Q: What does r2SCAN meta-GGA give for Pb1 Pd1 Y1 in P-62m?
A: The density is 9.83 g/cm³, the ΔE vs. competing phases is -63 meV atom⁻¹, the cohesive energy Ec is 4.49 eV per atom and the DOS at EF is 0.37 per eV per atom.